ZrSiO4 [I41/amd], La on Zr's site next to a vacancy of O, charge +2, spin 1/2, about C1 symmetry, nucleus: La with 7 O at 2.28 to 2.44 Å, part of the defect, 4.85 Å from the atom with the most spin / HSE06 (remark: the defect's images may have set the spin's place; the isotropic part lacks core polarization) / principal ¹³⁹La hyperfine coupling of smallest magnitude 4.92 MHz / intermediate-magnitude principal value of the ¹³⁹La hyperfine tensor 5.06 MHz / principal ¹³⁹La hyperfine coupling of largest magnitude 28.5 MHz
hexagonal lanthanum oxide, substitutional Ti impurity at the La site, charge +2, spin 1/2, about Cs symmetry, nucleus: La with 7 O at 2.34 to 2.80 Å, 2.8 Å from the atom with the most spin, mean of 2 alike / HSE06 (remark: the isotropic part lacks core polarization) / principal ¹³⁹La hyperfine coupling of smallest magnitude -9.46 MHz / intermediate-magnitude principal value of the ¹³⁹La hyperfine tensor -10.6 MHz / principal ¹³⁹La hyperfine coupling of largest magnitude -13.0 MHz
ferroelectric orthorhombic hafnium oxide, complex formed by a substitutional La impurity at the Hf site and a substitutional Zr impurity at the Hf site, charge 0, spin 1/2, about C1 symmetry, nucleus: La with 8 O at 2.29 to 2.97 Å, part of the defect, 2.32 Å from the atom with the most spin / HSE06 (remark: a lower, rearranged state exists; the electron may be partly the host's own; the isotropic part lacks core polarization) / principal ¹³⁹La hyperfine coupling of smallest magnitude 68.9 MHz / intermediate-magnitude principal value of the ¹³⁹La hyperfine tensor 69.7 MHz / principal ¹³⁹La hyperfine coupling of largest magnitude 220 MHz
ordered Hf0.5Zr0.5O2 [Pc], complex formed by a substitutional La impurity at the Zr site and a substitutional W impurity at the Hf site, polar orthorhombic phase, Hf and Zr in alternate (001) planes, charge 0, spin 1/2, about C1 symmetry, nucleus: La with 8 O at 2.29 to 2.89 Å, part of the defect, 3.74 Å from the atom with the most spin / HSE06 (remark: hardly checked against measurements for such a metal; the isotropic part lacks core polarization) / principal ¹³⁹La hyperfine coupling of smallest magnitude 0.38 MHz / intermediate-magnitude principal value of the ¹³⁹La hyperfine tensor -0.73 MHz / principal ¹³⁹La hyperfine coupling of largest magnitude -1.42 MHz